DFT results

Within PET-OMAD-S (machine-learned potential), AlGa2PAs2 in I-4m2 is found to have a G_Hill of 37.21 GPa, a VRH Young's modulus of 94.67 GPa, a C11 of 127.7 GPa, a C12 of 27.58 GPa, a C13 of 52.40 GPa and a C33 of 102.8 GPa.